Simulation summary

According to r2SCAN, otavite (CdCO3) in R-3c has an elastic stiffness c44 of 36.0 GPa and an elastic stiffness c66 of 46.4 GPa.
At the r2SCAN level, orthorhombic calcium iridate in Cmcm, #63 shows an elastic stiffness c44 of 66.3 GPa and an elastic stiffness c66 of 79.9 GPa.
According to r2SCAN, cubic NbRh₃ in Pm3̄m, #221 has an elastic stiffness c44 of 192 GPa and an elastic stiffness c66 of 192 GPa.
At the r2SCAN level, Bi4Ge3O12 in I-43d shows an elastic stiffness c44 of 44.7 GPa and an elastic stiffness c66 of 44.7 GPa. As measured, it has a C44 of 43.6 GPa (single crystal, 298 K).